Crystal; Space group; System; Method; Energy of substitution [eV]
SiC; I-4m2; indium on the silicon site, under +0.5% of biaxial strain in the (001) plane, 1 in 16; DFT (PBE); 4.19